Simulation summary

CdHgZn3Te5 [Cm], (010) surface, 8.8 Å film
functional: HSE06 hybrid DFT
VBM depth below vacuum: 5.67 eV

In8Sn3 [C2/m, no. 12], (110) facet, 13.0 Å film
functional: HISS
theoretical bandgap: 0.00 eV

AsPbRb [P63mc, no. 186]
functional: M06-2X
theoretical widest gap in the density of states around EF: 2.044 eV
theoretical E_LUMO − E_HOMO: 2.044 eV

IrP4Rh [Pc, no. 7]
functional: DFT-LDA
me*: 1.24 m_e

GeNi2Y [P63/mmc, no. 194], (10-10) facet, 10.5 Å film
functional: HSE06 hybrid DFT
workfunction: 3.39 eV

monoclinic As2Te3, vanadium replacing Te (site 1 of 3), 16.7% V
functional: rVV10
remark: doubtful: the moment doesn't fit the electron count, so bands are partly filled on this k-mesh
total spin magnetic moment of the cell: 1.362 μ_B
maximum atom-resolved spin moment: 1.319 μ_B

Li6S2Se [C2/m, no. 12], As_S defect, 1 in 8
functional: DFT-LDA
remark: doubtful: it includes the strain energy of another functional's geometry
substitution energy E_sub: 3.66 eV

CoNbTe2 [Cmce, no. 64]
functional: r²SCAN+D3(BJ)
electronic density of states near the Fermi level (within about 0.4 eV): 0.816 states/eV per atom

BeCs4P2 [R-3m, no. 166]
functional: PET-OMAD-S (machine-learned potential)
atomic volume: 38.5 Å³ per atom

GaNV3 [Cmcm, no. 63], Ga_V× defect (site 2 of 2), 30-atom cell
functional: r²SCAN+SOC
electronic density of states near the Fermi level (within about 0.4 eV): 0.665 states/eV per atom

AlAu8 [I4/mmm, no. 139], (101) facet, 10.8 Å film
functional: HSEsol
remark: doubtful: it includes the strain energy of another functional's geometry
surface energy σ: 1.22 J/m2

PtS4Ti [P-3m1, no. 164]
functional: HSE12s
theoretical widest gap in the density of states around EF: 0.755 eV
theoretical E_LUMO − E_HOMO: 0.755 eV

Ba3CaO4 [Pm-3m, no. 221]
functional: r²SCAN+rVV10
remark: doubtful: it includes the strain energy of another functional's geometry
formation energy: -2.85 eV/atom

ZrIn3, (100) film, about 11 Å thick, with Mg for the outermost In
functional: HSE06 hybrid DFT
workfunction: 3.87 eV

N6YZr5 [C2/m, no. 12]
functional: MS-PBEl
remark: doubtful: it includes the strain energy of another functional's geometry
formation energy: -1.69 eV/atom

GeNiPd [P4/nmm, no. 129]
functional: r2SCAN meta-GGA
electronic density of states near the Fermi level (within about 0.4 eV): 0.219 states/eV per atom

Co3Ni [P63/mmc, no. 194], (10-10) facet, 8.5 Å film
functional: vdW-DF-cx
remark: doubtful: it includes the strain energy of another functional's geometry
surface energy σ: 2.83 J/m2

NiS2, (100) film, about 9 Å thick, with Te for the outermost S
functional: HISS
workfunction: 4.69 eV

MoNTa [P4/nmm, no. 129]
functional: DFT-LDA
electronic density of states near the Fermi level (within about 0.4 eV): 0.282 states/eV per atom

YFe2Ge2 [I4/mmm], (100) surface, 3.9 Å film
functional: HSE06 hybrid DFT
electronic density of states near the Fermi level (within about 0.2 eV): 0.278 states/eV per atom
spin polarization near the Fermi level: 85.91 %
maximum atom-resolved spin moment: 2.725 μ_B

Sc2SiSe [Cmcm], (001) surface, 7.4 Å film
functional: DFT (PBEsol)
theoretical bandgap: 0.00 eV

AlGaIn2O6 [Cm, no. 8]
functional: DD-r²SCANH
median optical transition energy: 12.49 eV

SbTi3 [I4/mcm, no. 140], (100) facet, 10.4 Å film
functional: DFT-LDA
electronic density of states near the Fermi level (within about 0.2 eV): 1.295 states/eV per atom

AsCdPSr2 [Cmc21, no. 36], (110) facet, 12.6 Å film
functional: HSE06 hybrid DFT
theoretical minimum direct band gap: 1.132 eV

Zr2Ni4InGa [P-3m1], (10-10) surface, 3.6 Å film
functional: r2SCAN meta-GGA
average nearest-neighbor distance: 2.399 Å
slab thickness between the outermost nuclei: 2.298 Å
minimum nearest-neighbour distance: 2.361 Å

hexagonal BiK3 [P63/mmc, no. 194], (0001) facet, 5.4 Å film
functional: HSE06 hybrid DFT
electron affinity (EA): 1.82 eV

TiWCu, (100) film, about 8 Å thick (on the ordered crystal's own axes), with Ni for the outermost Cu
functional: r2SCAN meta-GGA
workfunction: 3.88 eV

Cl3CrCs2I3In [Fmm2, no. 42]
functional: PBEsol+U
net spin moment: 0.30 Bohr magnetons per atom

Ge7Sn3 [Imm2, no. 44], V_Ge× defect (site 3 of 7), 30-atom cell, Sn-rich
functional: HSE06 hybrid DFT
remark: doubtful: it includes the strain energy of another functional's geometry
formation energy E_f: 2.96 eV

beta-AuTi3, Ta_Au defect, 1 in 8
functional: r²SCAN+SOC
remark: doubtful: it includes the strain energy of another functional's geometry
substitution energy E_sub: 2.36 eV

Fe2O3 [R-3c, no. 167]
functional: DFT-LDA
remark: doubtful: the run may have ended in a false, metastable or unconverged electronic or spin state
electronic density of states near the Fermi level (within about 0.4 eV): 0.902 states/eV per atom
spin polarization near the Fermi level: -74.24 %
maximum atom-resolved spin moment: 0.938 μ_B
observed: ordered moment = 5 μB (α, corundum, for Fe, approximate, neutron diffraction)

InGa5BAs7 [R3m]
functional: DFT (PBEsol)
C33: 155.0 GPa
C44: 37.34 GPa
Poisson's ratio from the Hill-averaged bulk and shear moduli: 0.259
estimated Vickers hardness (empirical correlation): 6.127 GPa